Computed values

zinc-blende SiC, lead incorporated on the carbon sublattice (Pb_C) | r2SCAN (remark: this charge state isn't settled) | distance from the Pb atom to its nearest neighbour, Si (charge +3): 2.40 Å | displacement of the Pb atom from the lattice site (charge +3): 0.01 Å | distance from the Pb atom to its nearest neighbour, Si (charge +2): 2.35 Å | displacement of the Pb atom from the lattice site (charge +2): 0.05 Å